With PBEsol, we obtain for GdCsSeS (P2/c, no. 13) (2 + 2 superlattice) an average distance between S and its 3 nearest neighbours of 2.771 angstrom and an average distance between Se and its 3 nearest neighbours of 2.894 angstrom.
With r²SCAN+rVV10, we obtain for ordered PbSnTe$_{0.5}$S$_{0.5}$Se (Cm, no. 8) (2 + 2 superlattice) an average distance between S and its 3 nearest neighbours of 2.754 angstrom and an average distance between Te and its 3 nearest neighbours of 3.017 angstrom.